tetragonal MnCuAs was studied in DFT-PBE, where its formation energy equals -0.05 eV/atom.
CsSnVSe4 in P-1 was studied in r²SCAN+rVV10, where its formation energy equals -0.88 eV/atom.